First-principles data

When monoclinic C8H6CuN3 (P21/c, monoclinic) is calculated with r2SCAN+rVV10 shifted to the HSE06 gap, the calculated absorption onset relative to the band gap is 0.09 eV, the direct-transition absorption onset at α = 10 × 10⁴ cm⁻¹ is 2.69 eV, the α_direct at λ = 589 nm is 0.00 per μm and the maximum theoretical PV efficiency for a 0.5-micrometer-thick absorber (direct absorption only) is 9.5 %.